Calculated properties

Task: estimate the r²SCAN ΔSCF on r²SCAN+rVV10 geometries result for a surface Y atom (bonded to 6 O, and to Cl of the adsorbate; 1.6 Å below the adsorbate-free surface's top heavy atom) beside the adsorbed product of the step O-H* + HfCl4 → O-HfCl3* + HCl on hydroxylated bixbyite Y₂O₃(111) surface with 3.1 bridging OH groups per nm² (coverage = 0.52/nm2) (remark: its lab check passed, but had no case like this; the product may have lower forms; less sure for a transition metal in a compound).
Answer: Y 3d5/2 relative binding energy (substrate line set to zero) 0.24 eV, Y 3d5/2 CLS in the initial-state approximation, relative to the substrate peak 0.30 eV and final-state contribution to the Y 3d5/2 core-level shift relative to the substrate peak -0.06 eV

Q: What does r²SCAN ΔSCF on r²SCAN+rVV10 geometries give for an As atom (bonded to 3 H, and to Ni of the surface) of intact adsorbed AsH3 on pristine (010) facet of Pnma NiSi (smallest lattice constant b) (coverage = 0.89/nm2) (remark: not checked against measurements; the thin slab distorts; the surface is metastable, as it has a lower form; at best metastable, as a reacted form is lower)?
A: The As 3d5/2 BE shift from As with 3 bonded H neighbors in AsH₃ vapor (WF of the adsorbate-free surface added) is -1.57 eV, the initial-state contribution to ΔCEBE(As 3d5/2) w.r.t. As bonded to 3 H in an isolated AsH₃ molecule, with the work function φ of the adsorbate-free slab added is 1.47 eV and the screening contribution ΔE_scr to the As 3d5/2 XPS shift from As with 3 H nearest neighbours in AsH₃ vapour, after adding the surface's pre-adsorption work function is -3.04 eV.

Q: What does LAK on r²SCAN geometries give for a Zn atom (bonded to 4 O; 2.54 Å from the defect) at interstitial H (charge +1; as a hydroxyl; nearest metals Ga at 2.5 Å, Zn at 2.5 Å, Zn at 2.5 Å, Zn at 2.6 Å and Ga at 3.0 Å) in amorphous InGaZnO₄ (remark: such values missed their lab check; a learned potential made the glass)?
A: The ⁶⁷Zn C_Q is 26.6 MHz.

Task: estimate the HSE06-D3(BJ)//r²SCAN+rVV10 result for the etch step (*O)2SiF2 + HF(g) + H2O(g) → (*O)SiF3 + *OH + H2O(g) (HF breaking the Si-O back bond, with H2O as the proton's relay) on a-SiO₂ (4.1 F/nm²) (at the Si atom initially bonded to two F (1.56, 1.58 Å) and two O (1.60, 1.61 Å), 1.61 Å bond cleaved, 1.45 nm² surface cell) (remark: not checked against measurements; one patch of a glass that a learned potential made; one site of one small amorphous model; the surface is metastable, as it has a lower form).
Answer: co-adsorption energy of the two reactant molecules (negative if bound) -0.93 eV, reaction energy from separated reactants to separated products -0.30 eV, energy of the adsorbed products relative to the separated reactants -0.88 eV and desorption energy E_des of the volatile product 0.58 eV

Q: What does PBE0-D3(BJ)//ωB97X-D3(BJ) give for gas-phase negative ion formation via e⁻ + CaH₂ → CaH + H⁻ (remark: not checked against measurements)?
A: The thermodynamic threshold energy at 0 K is 1.78 eV.

Q: What does RPBE give for Ga2O3 (C2/m) (β-gallia-type structure, axes b < c < a, β = 104°, in tension along [10-1], other stresses relaxed)?
A: The tensile stress (true) at 8.8% extension is 7.85 GPa.

Task: estimate the r²SCAN+rVV10 result for a Cl atom (bonded to Al, and to Al of the surface; one of 2 alike) of intact adsorbed AlMeCl2 on pristine NiAl(110) (coverage = 1.08/nm2).
Answer: interatomic distance between bonded Cl and Al atoms 2.29 Å, adsorbate–substrate bond distance d(Cl–Al) 2.42 Å and height h above the top non-H atom of the adsorbate-free slab 2.6 Å

Task: estimate the r²SCAN+rVV10 on rescaled rev-vdW-DF2 geometries result for Ge_Cu in the outermost atomic layer of Cu(100) (remark: the same calculation in rev-vdW-DF2 missed its lab check on pure metals).
Answer: E_f(Ge_Cu) with respect to solid Ge and Cu -0.70 eV and segregation energy E_seg with respect to the same type of site at a depth of 5.4 Å (negative if this site is favoured) -0.66 eV

Task: estimate the RPBE + harmonic transition-state theory on rescaled rev-vdW-DF2 geometries and vibrations result for outward diffusion of S at the Al(111) surface (2.0 S atoms/nm², from its most stable site up to 2.15 Å deep to that on the surface) (remark: not checked against measurements; a host atom moved far off its site).
Answer: log₁₀[k(200 °C)/s⁻¹] 12.0, log₁₀[k(300 °C)/s⁻¹] 12.2 and log₁₀[k(400 °C)/s⁻¹] 12.3

Q: What does CCSD(T)//ωB97X-D3(BJ) give for the gas-phase dissociative ionization e⁻ + SiMe2(NMe2) → SiMe(NMe2) + CH3⁺ + 2 e⁻ (remark: not checked against measurements)?
A: The thermodynamic threshold energy at 0 K is 11.79 eV.

Q: What does r²SCAN+rVV10 give for the etch step *Zn + *SH + HBr(g) → *Zn-Br + H2S(g) (HBr turning SH into H2S) on zinc-blende ZnS(110), with one H2S for each top Zn, a third of them split into SH and H (simulation cell with a 1.22 nm² cross-section parallel to the surface) (remark: not checked against measurements; the product is barely a minimum; the reference surface relaxed to a lower form)?
A: The reaction energy before product desorption, relative to the separated reactants is -0.13 eV.

Task: estimate the RPBE result for lithium tantalate (R3c, No. 161) (LiNbO₃-type phase, uniaxially strained normal to (112̄0), no Poisson relaxation).
Answer: tensile stress (true) at 9% extension 7.47 GPa, tensile stress (true) at 10.7% extension 7.49 GPa, tensile stress (true) at 12% extension 7.45 GPa, tensile stress (true) at 13.5% extension 7.34 GPa and tensile stress (true) at 15% extension 7.09 GPa

Task: estimate the DFT (r2SCAN) result for Ti at the coincidence interface of Ir(111) with β-Si3N4(0001) (one solute atom per 1.60 nm², matched at 25:3 surface cells, rotated by 30°, Si3N4 strained by 3.2% and 3.2%) (remark: not checked against measurements; an idealized interface, with no sites tried inside the Si3N4; includes a transfer of charge that parted faces wouldn't have).
Answer: E_seg^FS, solute from a bulk substitutional site in Ir to the Si₃N₄ fracture surface (negative = binding) 1.79 eV

Q: What does a mean-field microkinetic model on rev-vdW-DF2 (worse than guessing on published processes) give for CoSi-on-CoSi(100) thermal ALD (Co/Si-terminated surface) with Co(iPr-dad)2 in the first half-cycle and SiH₂Cl₂ in the second (doses: 10 Pa for 2 s then 100 Pa for 10 s, with 5 s purges, iPr-dad: 1,4-diisopropyl-1,4-diazabutadiene) (remark: this model missed its lab check; growth from the precursor alone may be false; the model has no sink for the precursor's carbon, so any that stays limits growth; some by-products' volatility is assumed; no growth of CoSi, with solid C favoured; that may be false, as this functional puts deposition too far uphill)?
A: The net GPC (Co, 200 °C) is 0.0069 atoms/nm², the net GPC (Si, 200 °C) is 0.014 atoms/nm², the net GPC (Co, 300 °C) is 0.015 atoms/nm², the net GPC (Si, 300 °C) is 0.030 atoms/nm², the net GPC (Co, 400 °C) is 0.11 atoms/nm² and the net GPC (Si, 400 °C) is 0.22 atoms/nm².

Q: What does r²SCAN-D4//PBE0-D3(BJ) give for the gas-phase reaction Al(acac)I2 → Al(CH3C(O)CHC(CH2)O)I2 + H (acac: acetylacetonate) (remark: not checked against measurements)?
A: The ΔH_298K of reaction is 369.3 kJ/mol.

Task: estimate the ωB97M-V/SMD//B3LYP-D4 with no outer waters result for aqueous [Fe(CN)3(H2O)3] (octahedral, doublet, ligand bound by 3 C; ligand, in any protonation state: cyanide).
Answer: lowest Wiberg bond order from Fe to the ligand's C 0.63, highest Wiberg bond order from Fe to the ligand's C 0.64, smallest WBI between Fe and a coordinated water molecule 0.22 and highest Wiberg bond index (WBI) between Fe and a coordinated water molecule 0.23